Calculated properties

With B2GP-PLYP-D3(BJ)//ωB97X-D3(BJ), we obtain for the gas-phase dissociative ionization e⁻ + Zr(SiH3)(NMe2)3 → Zr(NMe2)3 + SiH3⁺ + 2 e⁻ (remark: not checked against measurements) a thermochemical threshold energy at 0 K of 10.97 eV.

With r2SCAN ΔSCF on r2SCAN+rVV10 geometries, we obtain for a Ta atom (bonded to 5 N, and to O of the surface) of intact adsorbed Ta(NMe2)5 on amorphous Al2O3 with a surface OH density of 7.2 nm⁻² (at a coverage of 0.45/nm²) (remark: its lab check passed, but had no case like this; one small patch, and a learned potential made the glass; the surface is metastable, as it has a lower form; partly dissociated, with a bond stretched by over 18%; its calibration, in a metal, may not carry over; at best metastable, as a reacted form is lower; a bond of the surface opens; less sure for a transition metal in a compound) a core-level Ta 4f7/2 binding energy (from the vacuum level of the adsorbate-free surface, calibrated to one measured line) of 29.46 eV.

With optB88-vdW//rev-vdW-DF2, we obtain for hfac* + NH3* → Hhfac* + NH2* on Rh(100) (Hhfac: hexafluoroacetylacetone (enol), hfac: hexafluoroacetylacetonate) (remark: the same calculation in rev-vdW-DF2 missed its lab check; a lower minimum lies just before the saddle) an activation barrier from the separately adsorbed reactants of 0.73 eV.

With RPBE ΔSCF on r2SCAN+rVV10 geometries, we obtain for a surface Cu atom (bonded to 9 Cu, and to Zr of the adsorbate; 0.1 Å above the adsorbate-free surface's top heavy atom) beside intact adsorbed Zr(NMe2)4 on bare Cu(111) surface (at a coverage of 0.67/nm²) (remark: its lab check passed, but had no case like this) a core-level Cu 2p3/2 binding energy (from the Fermi level, calibrated to one measured line) of 932.63 eV and a core-level Cu 2p3/2 binding-energy shift (relative to the substrate's own line) of -0.18 eV.

With r2SCAN on r2SCAN+rVV10 geometries, we obtain for the reaction Si-O + H2 → Si-H + H-O of one molecule with one Si-O bond in non-crystalline Zn2SiO4 (at one 1.6 Å bond chosen for a low-energy saddle point, where the Si under attack has 4 O neighbours and the leaving O has 1 Si and 1 Zn, its other bond lying at 109° to this one) (remark: barely checked against measurements; a learned potential made the glass; probably about 0.2 eV too low, to judge by coupled cluster on molecules; the search is unsure in glasses with a metal; reducing the cations instead may be far more favourable; the highest of 2 saddles; a higher saddle may lie on the way) a transition-state energy (relative to the free gas and the empty glass) of 1.31 eV.

With r2SCAN, we obtain for an O atom (bonded to 3 In; 3.52 Å from the defect) at interstitial H (charge -1; as a hydroxyl; nearest metals Zn at 2.5 Å, In at 2.6 Å, In at 2.8 Å, Zn at 2.8 Å and In at 3.5 Å) in amorphous In-Zn mixed oxide with a molar In-to-Zn ratio of 1:1 (remark: not checked against measurements; a learned potential made the glass; it may ionize in a larger cell; metals trap two of the electrons, and in HSE06 such forms are almost never as stable as charge +1; includes a lasting rearrangement of the glass; without the cell's charged background, about 0.2 eV higher per unit of positive charge; with the core hole its sign may differ) an initial-state O 1s binding-energy shift (relative to its element's mean in the defect-free film) of 0.09 eV and an initial-state O 1s binding-energy shift (relative to the same atom without the defect) of 0.11 eV.

Calculations on the Li_i-Au_Si associate in silicon (M_tot = 1 μ_B at q = -1, M_tot = 0 μ_B at q = -2) with HISS (remark: such values missed their lab check) yield a vertical photoionization energy (electron release from charge -2) of 0.21 eV and a vertical emission energy if radiative (hole capture at charge -2) of 1.21 eV.

Calculations on the reaction SiH2I2* → SiHI2* + H* on Ni-terminated δ-Ni2Si(100) (axes b < a < c) precovered with 2.9 PF3 per nm² (1.05 nm² surface supercell) with rev-vdW-DF2 (remark: not checked against measurements; the layer rearranges into a higher form than its reference, and a lower one may exist; a pose with a barely broken bond is lower; an adsorbate has partly split; an adsorbed state may be short-lived; it may split as it lands) yield a reaction energy (each species adsorbed separately) of -0.26 eV.

Calculations on the reaction cyclo[C(O)CCH2CHCCCH2CH2]* → cyclo[CCCH2CH2CCCH2CH]* + O* on Ir(100) with harmonic transition-state theory on RPBE//rev-vdW-DF2 yield a log10 of the forward rate constant in s⁻¹ (200 °C) of -0.7, a log10 of the forward rate constant in s⁻¹ (300 °C) of 1.7, a log10 of the forward rate constant in s⁻¹ (400 °C) of 3.5 and a log10 of the backward rate constant in s⁻¹ (300 °C, per site at unit coverages) of 1.5.

Calculations on the Si_Ga-Li_Ga associate in β-gallium oxide (lowest-energy configuration for each charge state) with DD-r2SCAN (remark: the supercell may bias an open shell's anisotropy; not checked against measurements) yield a slope of the formation energy with tensile biaxial strain in the (001) plane (charge +1, Fermi level at the valence band top) of 4 meV/% and a slope of the formation energy with tensile strain under uniaxial stress along [100] (charge +1, Fermi level at the valence band top) of -19 meV/%.

Calculations on the V_N-B_Si associate in sinoite (disilicon dinitride oxide) (lowest-energy configuration for each charge state) with HSE06 (remark: the pair may not be bound; its two charges lie on unlike sites or axes; it may have changed its form; not checked against measurements) yield a transition level above the valence band top at -2% biaxial strain in the (001) plane (0/-2) of 5.259 eV.

With HSE06, we obtain for the F_i-Nb_Hf associate in monoclinic hafnium oxide (lowest-energy configuration for each charge state) (remark: the supercell may bias an open shell's anisotropy; not checked against measurements) a transition level above the valence band top at a hydrostatic volume change of -1.5% (0/-1) of 4.002 eV, a transition level above the valence band top at a hydrostatic volume change of +1.5% (0/-1) of 3.920 eV, a transition level above the valence band top at -2% biaxial strain in the (001) plane (0/-1) of 4.124 eV, a transition level above the valence band top at -1% strain under uniaxial stress along [100] (0/-1) of 4.002 eV and a transition level above the valence band top at +1% strain under uniaxial stress along [100] (0/-1) of 3.904 eV.

Calculations on the reaction TaH3Cp2* → TaH3(Cp)* + (Cp)* on N-terminated ε-TaN(10-11) with harmonic transition-state theory on rev-vdW-DF2 (remark: this method missed its lab check on barriers; an adsorbate's ring lies on the surface, and has nearly left its metal; it probably has a faster way to split) yield a log10 of the forward rate constant in s⁻¹ (200 °C) of 8.4, a log10 of the forward rate constant in s⁻¹ (300 °C) of 9.3 and a log10 of the forward rate constant in s⁻¹ (400 °C) of 10.0.

Calculations on the reaction (MeCp)* → cyclo[C(CH2)CHCHCHCH]* + H* on Hf/N-terminated HfN(100) with RPBE//rev-vdW-DF2 yield an activation barrier from the adsorbed reactant of 1.29 eV.

With HSE06, we obtain for the V_As-Si_As associate in gallium arsenide (M_tot = 0 μ_B at q = 0, M_tot = 1 μ_B at q = -1) (remark: one charge is never the lowest (negative U); such energies were too low in their lab check) a vertical photoionization energy (electron release from charge -1) of 0.63 eV and a vertical emission energy if radiative (hole capture at charge -1) of 0.72 eV.

With B3LYP-D4/C-PCM, we obtain for the fifth transition state in the aqueous cleavage of the Si-O bond of Si(OH)3-OB(OH)3⁻ (a cluster model of borosilicate glass) by HF with HCl (3 further explicit waters, etchant at 1 mol/L, its parts already together, associative path; at this point: Si-O breaks) a Si-O distance (bond to the leaving group) of 2.637 Å and a magnitude of the imaginary frequency of 55 cm-1.